First-principles data

Crystal & System & Theory & Remark & Result \\
\hline
reaction H₂* → 2 H* on Ru(0001) precovered with 3.1 Me-amd per nm² & 1.59 nm² cell, Me-amd: N,N'-dimethylacetamidinate & harmonic transition-state theory on rev-vdW-DF2 & this method missed its lab check on clean surfaces' barriers; no saddle was found on the path & log10 of the reverse rate constant in s⁻¹ at 300 °C, per site at unit coverages 6.2; log10 of the reactive uptake coefficient at 300 °C, excluding site blocking by the layer 0.0 \\
the reaction Rh(cyclo[C(CH2)CHCHCHCH])(chd)* → Rh(chd)* + cyclo[C(CH2)CHCHCHCH]* on Rh(100) & chd: 1,3-cyclohexadiene & harmonic transition-state theory on rev-vdW-DF2 & this method missed its lab check on barriers & log10 of the reverse rate constant in s⁻¹ at 300 °C, per site at unit coverages 9.9 \\